DFT results

gaseous LaEt2(NH2) (name: amidodiethyllanthanum) was studied in ωB97X-D3(BJ), where its distance between the central La atom and a coordinating C atom equals 2.492 Å, its distance between La and N equals 2.309 Å, its C–La–C interatomic angle equals 117 deg and its angle C-La-N equals 120 deg.